Calculated properties

crystal, case, method, remark, result
the gas-phase ligand exchange Ru(CH3)2Cl2 + Al(CH3)3 → Ru(CH3)3Cl + Al(CH3)2Cl, -, transition-state theory with Eckart tunneling on r²SCAN-D4//ωB97X-D3(BJ), "not checked against measurements; in ωB97M-V at 300 °C it's limited by collisions, so only an upper bound; needs a change of spin, so may be far slower; overstated, as the saddle lies below the reactants", decadic logarithm of the infinite-pressure rate coefficient in cm³ s⁻¹ molecule⁻¹ for the triplet route at 100 °C -9.5; decadic logarithm of the infinite-pressure rate coefficient in cm³ s⁻¹ molecule⁻¹ for the triplet route at 200 °C -9.5; decadic logarithm of the infinite-pressure rate coefficient in cm³ s⁻¹ molecule⁻¹ for the triplet route at 300 °C -9.5; decadic logarithm of the infinite-pressure rate coefficient in cm³ s⁻¹ molecule⁻¹ for the triplet route at 400 °C -9.7
"lone NH3 molecule on free-standing 2D h-BN with an 16-atom vacancy of four rings in a pyrene arrangement, the pore rim of 10 atoms each carrying one H", "permeation TS, relaxed defect asymmetric about the sheet plane, one side designated upper", r²SCAN+rVV10, -, 7th highest harmonic vibrational frequency of the guest with the sheet fixed 200 1/cm; 8th highest harmonic vibrational frequency of the guest with the sheet fixed 131 1/cm; imaginary frequency along the reaction coordinate with the sheet fixed 137 1/cm
Ge(110)-Cl surface, "reaction Si2H6(g) + Cl* → SiH3* + SiH3Cl(g) (exchange with a surface group; the two bonds swap partners) at a surface Ge atom, 1.36 nm² surface cell", rev-vdW-DF2//r²SCAN+rVV10, not checked against measurements; includes the strain of a crowded layer, "pre-reaction adsorption energy, negative when bound -0.37 eV; E_rxn (separated products vs. separated reactants) -0.93 eV"
clean (-111) surface of monoclinic ZrO2, "ordered monolayer of the thiol C11H25NS (R-SH → RS* + H*, R = 11-aminoundecyl, H* on a surface anion), 4.51 molecules per square nanometre, with 2 in the computational cell", BEEF-vdW on rev-vdW-DF2 geometries, "this kind of calculation missed its lab check; such changes were mostly too negative; protons moved, so the layer isn't quite the equation's product", "work function shift ΔΦ on coating (vacuum-level step, excluding band bending) -0.25 eV"